| Formula | Space group | Method | Remark | Energy relative to the zinc blende structure [meV/atom] |
|---|---|---|---|---|
| SiGe | P-6m2, #187 | r²SCANh | doubtful: it includes the strain energy of another functional's geometry | 12.06 |
| boron phosphide | R-3m, #166 | TM | - | 99.98 |
| wurtzite zinc selenide | P6_3mc, #186 | r²SCAN+D3(BJ) | doubtful: it includes the strain energy of another functional's geometry | 4.65 |
| wurtzite gallium arsenide | - | WC | doubtful: it includes the strain energy of another functional's geometry | 10.78 |